r²SCAN run on tetragonal Cu₂RuGa (P4/mmm) finished: Bader partial charge averaged over Cu sites = -0.01 e, Bader partial charge averaged over Ru sites = -0.37 e, Bader partial charge averaged over Ga sites = 0.38 e
r2SCAN+U run on orthorhombic CsMoF₆ (Immm) finished: Bader partial charge averaged over Cs sites = 0.97 e, Bader partial charge averaged over Mo sites = 3.01 e, Bader partial charge averaged over F sites = -0.66 e
r²SCAN run on monoclinic Sc₅S₆ (C2/m) finished: Bader partial charge averaged over Sc sites = 1.73 e, Bader partial charge averaged over S sites = -1.44 e
r²SCAN run on triclinic YPd₇Au₄ (P1̄) finished: Bader partial charge averaged over Y sites = 1.76 e, Bader partial charge averaged over Pd sites = -0.15 e, Bader partial charge averaged over Au sites = -0.18 e
r²SCAN run on orthorhombic Sc₆CrRu₅ (Cmmm) finished: Bader partial charge averaged over Sc sites = 1.46 e, Bader partial charge averaged over Cr sites = -0.27 e, Bader partial charge averaged over Ru sites = -1.70 e
r2SCAN+rVV10 run on FrCuCrTe3 (P21/m) finished: Bader partial charge averaged over Fr sites = 0.77 e, Bader partial charge averaged over Cu sites = 0.21 e, Bader partial charge averaged over Cr sites = 1.01 e, Bader partial charge averaged over Te sites = -0.66 e
r²SCAN run on CaLaIrO6 (P-31c) finished: Bader partial charge averaged over Ca sites = 1.59 e, Bader partial charge averaged over La sites = 2.26 e, Bader partial charge averaged over Ir sites = 2.46 e, Bader partial charge averaged over O sites = -1.05 e
r²SCAN run on hexagonal Fe₆GaGe (P6̄m2) finished: Bader partial charge averaged over Fe sites = 0.10 e, Bader partial charge averaged over Ga sites = -0.12 e, Bader partial charge averaged over Ge sites = -0.47 e
r2SCAN+U run on CuZnP2O7 (P-1) finished: Bader partial charge averaged over Cu sites = 1.34 e, Bader partial charge averaged over Zn sites = 1.48 e, Bader partial charge averaged over P sites = 3.89 e, Bader partial charge averaged over O sites = -1.52 e
r²SCAN run on tetragonal Ti₂TaZn (P4/mmm) finished: Bader partial charge averaged over Ti sites = 0.93 e, Bader partial charge averaged over Ta sites = -0.87 e, Bader partial charge averaged over Zn sites = -0.98 e
r²SCAN run on Dy2Mo3O10(SeO3)2·H2O (P21/m) finished: Bader partial charge averaged over Dy sites = 2.33 e, Bader partial charge averaged over Mo sites = 2.83 e, Bader partial charge averaged over H sites = 0.63 e, Bader partial charge averaged over Se sites = 2.13 e, Bader partial charge averaged over O sites = -1.10 e
r²SCAN run on orthorhombic CaCu₂Al₃ (Cmcm) finished: Bader partial charge averaged over Ca sites = 1.35 e, Bader partial charge averaged over Cu sites = -1.60 e, Bader partial charge averaged over Al sites = 0.62 e